Compound & Space group & Case & Theory & Remark & Result \\
\hline
Y$_2$AuGaO$_5$ & #157 & - & r2SCAN & - & cell volume per atom 14.1 Å^3/atom \\
AlNbN2 & P63/mmc & - & HSEsol & - & computed minimum direct band gap 2.01 eV; computed electronic band gap E$_g$ with SOC included 1.50 eV; mass per unit volume 6.68 g/cm^3; E$_{compound}$ − E$_{competing}$ phases 45 meV/atom \\
Ni$_{31}$MnO$_{32}$ & #47 & - & r2SCAN+U & - & ΔH$_f$ -1.25 eV per atom \\
irarsite (IrAsS) & P213 & (100) surface & r2SCAN & on (100), nearest to As and Ir & r2SCAN activation energy for H$_2$ dissociation from the gas phase 0.15 eV; r2SCAN activation energy for dissociation of adsorbed H$_2$ 0.92 eV; r2SCAN transition-state energy for H$_2$ dissociation 0.15 eV \\